Simulation summary

MgO (space group Fm-3m), Na on Mg's site next to Ti on Mg's site, charge -1, spin 1, about C2v symmetry, nucleus: Ti with 6 O at 2.13 to 2.20 Å, part of the defect and with the most spin; hybrid DFT (HSE06) (remark: transition-metal guests' couplings missed their lab check; the orbital term is left out, and may be large); ⁴⁷Ti anisotropic hyperfine coupling b (A∥ = a + 2b): -7.54 MHz
4H-SiC (space group P63mc, No. 186), Ti(Si)–O(i) complex, 4H polytype, charge -1, spin 1/2, on the quasi-cubic site of Si, about Cs symmetry, nucleus: Ti with 1 O at 1.95 Å and 4 C at 2.03 to 2.08 Å, part of the defect and with the most spin; r2SCAN on HSE06 geometries (remark: transition-metal guests' couplings missed their lab check; this charge is never the stable one; sensitive to the k-mesh; rough, as it's sensitive to the k-mesh; the orbital term is left out, and may be large; in a test radical the isotropic part was over 25% off the all-electron value); ⁴⁷Ti anisotropic hyperfine coupling b (A∥ = a + 2b): -8.97 MHz
wurtzite AlN (space group P63mc, No. 186), Ca(Al)–Ti(Al) complex, charge -1, spin 1/2, about Cs symmetry, nucleus: Ti with 4 N at 1.90 to 2.05 Å, part of the defect and with the most spin; PBEsol on HSE06 geometries (remark: transition-metal guests' couplings missed their lab check; the orbital term is left out, and may be large); ⁴⁷Ti anisotropic hyperfine coupling b (A∥ = a + 2b): 13.6 MHz
Si-I, Ti(i) defect, charge 0, spin 1, about C3v symmetry, nucleus: Ti with 10 Si at 2.43 to 2.78 Å, part of the defect and with the most spin; hybrid DFT (HSE06) (remark: transition-metal guests' couplings missed their lab check; the ground state is unsure; the orbital term is left out, and may be large); ⁴⁷Ti anisotropic hyperfine coupling b (A∥ = a + 2b): 1.65 MHz
rutile TiO2, Ga(Ti)–Va(O) complex, charge 0, spin 1/2, about C1 symmetry, nucleus: Ti with 6 O at 1.86 to 2.03 Å, 2.83 Å from the atom with the most spin; DD-PBE0 on HSE06 geometries (remark: hardly checked against measurements for such a metal; the defect's images may have set the spin's place; the orbital term is left out, and may be large); ⁴⁷Ti anisotropic hyperfine coupling b (A∥ = a + 2b): -1.58 MHz
monoclinic ZrO2 (space group P21/c), F on O's site next to Ti on Zr's site, charge 0, spin 1/2, on the O site with 3 Zr at a mean 2.09 Å, about C1 symmetry, nucleus: Ti with 6 O at 2.03 to 2.27 Å and 1 F at 2.14 Å, part of the defect and with the most spin; r2SCAN on HSE06 geometries (remark: transition-metal guests' couplings missed their lab check; the orbital term is left out, and may be large; in a test radical the isotropic part was over 25% off the all-electron value); ⁴⁷Ti anisotropic hyperfine coupling b (A∥ = a + 2b): 16.1 MHz